Simulation summary

[DFT-r2SCAN] baddeleyite-type HfO₂, F–S defect pair (F_O–S_O), charge +1, on the O site with 3 Hf at 2.04 to 2.14 Å: Bader charge of Hf (one atom 1.9 Å from the defect's centre) = 2.54 e, Bader charge of O (one atom 2.4 Å from the defect's centre) = -1.30 e, Bader charge of Hf (one atom 2.6 Å from the defect's centre) = 2.66 e, Bader charge of O (one atom 2.6 Å from the defect's centre) = -1.35 e, Bader charge of O (one atom 2.8 Å from the defect's centre) = -1.35 e, Bader charge of O (one atom 2.9 Å from the defect's centre) = -1.35 e